Compound; Case; Method; Remark; Typical d_NN(Ir–Ir) [angstrom]; Typical nearest-neighbour distance from Ir to Ta [angstrom]; Typical d_NN(Ta–Ta) [angstrom]
amorphous Ir35Ta65; melt-quenched; PBEsol; "not fully relaxed; a learned potential made the glass"; 2.74; 2.56; 2.77